Crystal	System	Method	Remark	log10 of the reaction rate per free site (s⁻¹) from the gas phase at 1 Torr and 100 °C	log10 of the reaction rate per free site (s⁻¹) from the gas phase at 1 Torr and 200 °C	log10 of the reaction rate per free site (s⁻¹) from the gas phase at 1 Torr and 300 °C	log10 of the reaction rate per free site (s⁻¹) from the gas phase at 1 Torr and 400 °C	log10(k/s⁻¹) from the adsorbed state at 100 °C	log10(k/s⁻¹) from the adsorbed state at 200 °C
α-cristobalite SiO2(101) with 4.9 single silanols per nm²	reaction O-H* + SiMe4 → O-SiMe3* + CH4 (first ligand exchange), 1.63 nm² cell	transition-state theory on HSE06-D3(BJ)//r2SCAN+rVV10 with a ωB97M-V cluster correction	r2SCAN+rVV10 missed its lab check on barriers	-18.9	-14.7	-12.0	-10.0	-14.1	-8.8